Computed values

CH4 adsorbed on Ge(100)-(2×1) with one SH and one H per dimer, all SH on the same side of the row, coverage 0.78 per nm², intact by r2SCAN+rVV10 -> smallest interatomic distance between non-bonded adsorbate C and surface H atoms 2.96 Å, largest change in C–H bond distance upon adsorption 0.002 Å